Computed values

formula & symmetry & system & functional & remark & result \\
\hline
bare RuAl(110) surface & - & C atom (bonded to 3 H and C; C-C 1.53 Å; one of 2 alike) of intact adsorbed GaEt3, at a coverage of 1.00/nm² & r2SCAN on r2SCAN+rVV10 geometries & partly dissociated, with a bond stretched by over 18%; at best metastable, as a reacted form is lower & C Bader charge (ground state) 0.07 e; final-state Bader charge of C, including the core-hole charge -1.08 e; core-hole-induced increase in the adsorbate's Bader electron count (overestimates CT) 0.52; full span of initial-state C 1s XPS shifts within the set of like atoms (highest − lowest) 0.27 eV \\
amorphous SiO2 with a surface OH density of 4.1 nm⁻² & - & C atom (in C8H20HfN2; bonded to 3 H and C; one of 4 alike) of the adsorbed product of the step O-H* + O-Hf(NEt2)3* → (O)2Hf(NEt2)2* + HNEt2 (earlier: Hf(NEt2)4 binds at O-H and loses NEt2 as HNEt2), at a coverage of 0.69/nm² & r2SCAN on r2SCAN+rVV10 geometries & one small patch, and a learned potential made the glass; the surface is metastable, as it has a lower form; the product may have lower forms & C Bader charge (ground state) 0.00 e; final-state Bader charge of C, including the core-hole charge -1.10 e; core-hole-induced increase in the adsorbate's Bader electron count (overestimates CT) 0.05; full span of initial-state C 1s XPS shifts within the set of like atoms (highest − lowest) 0.31 eV \\
p(2×2)-O/Ir(111) (0.25 ML, fcc hollow) & - & C atom (in C2H5; bonded to 3 H and C) of reacted ZnEt2 (split into C2H5Zn (on Ir) and C2H5 (on Ir)), at a coverage of 0.98/nm² & r2SCAN on r2SCAN+rVV10 geometries & other products may be lower & C Bader charge (ground state) -0.01 e; final-state Bader charge of C, including the core-hole charge -1.13 e; core-hole-induced increase in the adsorbate's Bader electron count (overestimates CT) 0.51 \\
clean Ru(0001) surface & - & C atom (bonded to H and 2 C) of intact adsorbed pyridine, at a coverage of 0.99/nm² & r2SCAN on r2SCAN+rVV10 geometries & - & C Bader charge (ground state) -0.16 e; final-state Bader charge of C, including the core-hole charge -1.21 e; core-hole-induced increase in the adsorbate's Bader electron count (overestimates CT) 0.87 \\
β-Si3N4(0001) (6.0 NH2/nm², 6.0 NH/nm²) & - & C atom (in C2H5Zn; bonded to 3 H and C) of the adsorbed product of the step N-H* + ZnEt2 → N-ZnEt* + C2H6, at a coverage of 0.67/nm² & r2SCAN on r2SCAN+rVV10 geometries & the product may have lower forms & C Bader charge (ground state) 0.02 e; final-state Bader charge of C, including the core-hole charge -1.07 e; core-hole-induced increase in the adsorbate's Bader electron count (overestimates CT) 0.13 \\
bare CoSi2(111), ending in a Si-Co-Si trilayer & - & C atom (in C6H18N3Si; bonded to 3 H and N; one of 6 alike) of reacted SiH(NMe2)3 (split into C6H18N3Si (on Co and Si) and H (on Co)), coverage 0.91 per nm² & r2SCAN on r2SCAN+rVV10 geometries & other products may be lower & C Bader charge (ground state) 0.32 e; final-state Bader charge of C, including the core-hole charge -0.82 e; core-hole-induced increase in the adsorbate's Bader electron count (overestimates CT) 0.49; full span of initial-state C 1s XPS shifts within the set of like atoms (highest − lowest) 0.55 eV \\
clean (010) face of orthorhombic NiSi (Pnma, shortest axis b) & - & C atom (bonded to 3 H and C) of intact adsorbed EtSH, at a coverage of 0.89/nm² & r2SCAN on r2SCAN+rVV10 geometries & the thin slab distorts; the surface is metastable, as it has a lower form; at best metastable, as a reacted form is lower & C Bader charge (ground state) 0.03 e \\
bare α-Al2O3 (0001) substrate & - & C atom (in CH3; bonded to 3 H, and to Al of the surface) of reacted SiMe3(OH) (split into C2H7OSi (on Al and O) and CH3 (on Al)), at a coverage of 0.73/nm² & r2SCAN on r2SCAN+rVV10 geometries & other products may be lower & C Bader charge (ground state) -0.65 e; final-state Bader charge of C, including the core-hole charge -1.34 e; core-hole-induced increase in the adsorbate's Bader electron count (overestimates CT) 0.16 \\
bare Rh(111) & - & C atom (bonded to 3 H and Si; one of 3 alike) of intact adsorbed SiMe3(NMe2), coverage 1.01 per nm² & r2SCAN on r2SCAN+rVV10 geometries & - & C Bader charge (ground state) -0.79 e; final-state Bader charge of C, including the core-hole charge -1.45 e; core-hole-induced increase in the adsorbate's Bader electron count (overestimates CT) 0.39; full span of initial-state C 1s XPS shifts within the set of like atoms (highest − lowest) 0.07 eV \\
hydroxylated anatase TiO2(001), with 4.7 terminal OH per nm² & - & C atom (in C6H19N2Si, which has no bond to the surface; bonded to 3 H and N; C-N 1.49 Å; one of 3 alike) of reacted SiMe2(NMe2)2 (turned into C6H19N2Si (with H from the slab, with no bond to the surface)), coverage 0.78 per nm² & r2SCAN on r2SCAN+rVV10 geometries & the real surface's full reconstruction is left out; other products may be lower & C Bader charge (ground state) 0.24 e; final-state Bader charge of C, including the core-hole charge -0.80 e; core-hole-induced increase in the adsorbate's Bader electron count (overestimates CT) 0.07; full span of initial-state C 1s XPS shifts within the set of like atoms (highest − lowest) 0.39 eV \\
bare β-Ga2O3 (010) surface & - & C atom (in C5H7O2; bonded to H and 2 C) of reacted acetylacetone (enol) (split into C5H7O2 (on Ga) and H (on O)), at a coverage of 0.73/nm² & r2SCAN on r2SCAN+rVV10 geometries & the surface is metastable, as it has a lower form; other products may be lower & C Bader charge (ground state) 0.14 e; final-state Bader charge of C, including the core-hole charge -1.26 e; core-hole-induced increase in the adsorbate's Bader electron count (overestimates CT) 0.17 \\
bare, distorted (100) surface of cubic TaN & - & C atom (bonded to O and Mo; one of 4 alike) of intact adsorbed Mo(CO)6, at a coverage of 0.65/nm² & r2SCAN on r2SCAN+rVV10 geometries & the thin slab distorts; the surface is metastable, as it has a lower form & C Bader charge (ground state) 0.90 e; final-state Bader charge of C, including the core-hole charge 0.26 e; core-hole-induced increase in the adsorbate's Bader electron count (overestimates CT) 0.94; full span of initial-state C 1s XPS shifts within the set of like atoms (highest − lowest) 0.20 eV \\
gaseous imidazole & - & C atom (bonded to H, C and N; the higher in binding energy of 2 such), free molecule & r2SCAN on r2SCAN+rVV10 geometries & - & C Bader charge (ground state) 0.30 e; final-state Bader charge of C, including the core-hole charge -0.78 e \\
bare Co(0001) & - & C atom (in C6H15NSi; bonded to H, N and 2 C; one of 2 alike) of reacted SiH3(NiPr2) (split into C6H15NSi (on Co) and 2 × H (on Co)), coverage 1.19 per nm² & r2SCAN on r2SCAN+rVV10 geometries & other products may be lower & C Bader charge (ground state) 0.39 e; full span of initial-state C 1s XPS shifts within the set of like atoms (highest − lowest) 0.07 eV \\
clean W(110) surface & - & C atom (bonded to 2 O, and to 2 W of the surface) of intact adsorbed CO2, at a coverage of 0.88/nm² & r2SCAN on r2SCAN+rVV10 geometries & at best metastable, as a reacted form is lower & C Bader charge (ground state) 0.80 e; final-state Bader charge of C, including the core-hole charge -0.05 e; core-hole-induced increase in the adsorbate's Bader electron count (overestimates CT) 0.99 \\
CuAl2 & No. 140 & C bound to the Al vacancy, C at a site neighboring 4 Al & r2SCAN meta-GGA & - & q_Bader(C) -2.63 e; volume of the C atom's Bader basin 18.5 Å³ \\
gaseous tris(methylcyclopentadienyl)yttrium (Y(MeCp)3) & - & C atom (bonded to H, 2 C and Y; C-C 1.41 Å, C-Y 2.72 Å; one of 6 alike), free molecule & r2SCAN on r2SCAN+rVV10 geometries & - & C Bader charge (ground state) -0.10 e; final-state Bader charge of C, including the core-hole charge -1.28 e \\
4H-SiC & No. 186 & defect pair of a substitutional nitrogen impurity at the carbon site and a substitutional chlorine impurity at the carbon site (N_C–Cl_C), 4H, q = 0, C site (4 × Si at 1.88–1.90 Å) & r2SCAN meta-GGA & - & mean QTAIM charge q(C) of 2 atoms 3.4 Å from the centre of the defect -2.75 e; net Bader charge of one carbon atom located 3.5 Å from the centre of the defect -2.72 e; net Bader charge of one silicon atom located 3.7 Å from the centre of the defect 2.18 e; net Bader charge of one carbon atom located 3.9 Å from the centre of the defect -2.74 e; net Bader charge of one silicon atom located 3.9 Å from the centre of the defect 1.91 e; net Bader charge of one carbon atom located 4.0 Å from the centre of the defect -2.79 e \\
bare Cu(111) & - & C atom (in C5CrO5; bonded to O and Cr, and to Cu of the surface; one of 4 alike) of reacted Cr(CO)6 (split into C5CrO5 (on Cu) and CO (on Cu)), coverage 1.14 per nm² & r2SCAN on r2SCAN+rVV10 geometries & other products may be lower & C Bader charge (ground state) 0.81 e; final-state Bader charge of C, including the core-hole charge 0.19 e; core-hole-induced increase in the adsorbate's Bader electron count (overestimates CT) 0.88 \\
clean Mo(110) surface & - & C atom (in C4H10Al; bonded to 2 H, C and Al, and to Mo of the surface) of reacted AlEt3 (split into C4H10Al (on Mo) and C2H5 (on Mo)), at a coverage of 0.89/nm² & r2SCAN on r2SCAN+rVV10 geometries & other products may be lower & C Bader charge (ground state) -0.69 e; final-state Bader charge of C, including the core-hole charge -1.35 e; core-hole-induced increase in the adsorbate's Bader electron count (overestimates CT) 0.70 \\
bare TiN(100) surface & - & C atom (in C4H12NSi; bonded to 3 H and Si; one of 2 alike) of the adsorbed product of the step SiMe2(NMe2)2 → SiMe2(NMe2)* + NMe2*, at a coverage of 0.86/nm² & r2SCAN on r2SCAN+rVV10 geometries & the product may have lower forms & C Bader charge (ground state) -0.70 e; full span of initial-state C 1s XPS shifts within the set of like atoms (highest − lowest) 0.20 eV \\
bare AlN(10-10) & - & C atom (bonded to 2 H, C and S) of intact adsorbed EtSH, coverage 1.08 per nm² & r2SCAN on r2SCAN+rVV10 geometries & at best metastable, as a reacted form is lower & C Bader charge (ground state) -0.13 e; final-state Bader charge of C, including the core-hole charge -1.06 e; core-hole-induced increase in the adsorbate's Bader electron count (overestimates CT) 0.23 \\
bare amorphous InGaZnO4 & - & C atom (in C10H30N5Ta; bonded to 3 H and N; one of 10 alike) of reacted Ta(NMe2)5 (split into C8H24N4Ta (on Ga and O) and C2H6N (on Ga)), coverage 0.86 per nm² & r2SCAN on r2SCAN+rVV10 geometries & one small patch, and a learned potential made the glass; other products may be lower & C Bader charge (ground state) 0.34 e; final-state Bader charge of C, including the core-hole charge -0.74 e; core-hole-induced increase in the adsorbate's Bader electron count (overestimates CT) 0.11; full span of initial-state C 1s XPS shifts within the set of like atoms (highest − lowest) 0.38 eV \\
Si(100)-(2×1), with one H on each dimer atom & - & C atom (in C2HF3O2; bonded to 2 O and C, and to Si of the surface) of reacted CF3COOH (inserted into a surface Si-Si bond), coverage 0.85 per nm² & r2SCAN on r2SCAN+rVV10 geometries & other products may be lower & C Bader charge (ground state) 0.59 e; final-state Bader charge of C, including the core-hole charge -0.14 e; core-hole-induced increase in the adsorbate's Bader electron count (overestimates CT) 0.34 \\
bare Ge(100) p(2×2) surface with tilted dimers & - & C atom (bonded to 3 H and Si; one of 3 alike) of intact adsorbed SiMe3(NMe2), at a coverage of 0.78/nm² & r2SCAN on r2SCAN+rVV10 geometries & - & C Bader charge (ground state) -0.73 e; final-state Bader charge of C, including the core-hole charge -1.42 e; core-hole-induced increase in the adsorbate's Bader electron count (overestimates CT) 0.14; full span of initial-state C 1s XPS shifts within the set of like atoms (highest − lowest) 0.17 eV \\
bare NiAl(110) & - & C atom (bonded to N and 2 C; 3.8 Å above the adsorbate-free surface's top heavy atom) of intact adsorbed benzotriazole, coverage 1.08 per nm² & r2SCAN on r2SCAN+rVV10 geometries & - & C Bader charge (ground state) 0.27 e; final-state Bader charge of C, including the core-hole charge -0.81 e; core-hole-induced increase in the adsorbate's Bader electron count (overestimates CT) 0.88 \\
(100)-oriented Si0.5Ge0.5 with a bare surface (tilted dimers, p(2×2) superstructure) & - & C atom (bonded to 3 H and O) of intact adsorbed MeOH, at a coverage of 0.82/nm² & r2SCAN on r2SCAN+rVV10 geometries & one random arrangement of the alloy; less sure, as electrons probably drifted into a level that the hole pulls down & final-state Bader charge of C, including the core-hole charge -0.68 e; core-hole-induced increase in the adsorbate's Bader electron count (overestimates CT) 0.29 \\